Simulation summary

tetragonal La₂P in I4₁/amd, tetragonal by GGA-PBEsol -> bulk modulus K 43 GPa